Calculated properties

HSE gives Sn2Si6C7Ge (Cm, no. 8) a N(E) within ~0.4 eV of EF of 0.043 states/eV per atom. r2SCAN+SOC gives a neutral La-on-Sc antisite (site 2 of 2) in LaYSc6 (P-6m2) (24-atom cell) a N(E) within ~0.4 eV of EF of 1.540 states/eV per atom. HSE predicts that neutral Pd on the Ag site (Pd_{Ag}) (site 1 of 3) in Pd2Ag5 (C2/m, no. 12) (calculated in a cell of 28 atoms) has a N(E) within ~0.4 eV of EF of 0.211 states/eV per atom. r2SCAN-L predicts that substitutional P on the Se site (P_{Se}) in CuAl2Se4 (P-42m, no. 111) (1 out of 16) has a N(E) within ~0.4 eV of EF of 0.464 states/eV per atom. r²SCAN predicts that substitutional Se on the S site (Se_{S}) in Nb2SC MAX phase (P6_3/mmc, no. 194) (1 out of 8) has a N(E) within ~0.4 eV of EF of 0.426 states/eV per atom. vdW-DF-cx predicts that W at a substitutional site (W_{Au}) in Au (Fm-3m, no. 225) (1 out of 27) has a N(E) within ~0.4 eV of EF of 0.512 states/eV per atom. r²SCAN predicts that neutral Sn on the Mg site (Sn_{Mg}) in MgSn2 (R32, no. 155) (calculated in a cell of 24 atoms) (remark: doubtful) has a N(E) within ~0.4 eV of EF of 0.403 states/eV per atom. vdW-DF2 gives substitutional Pd on the Ru site (Pd_{Ru}) in rutile-type RuO2 (1 out of 8) a N(E) within ~0.4 eV of EF of 0.584 states/eV per atom.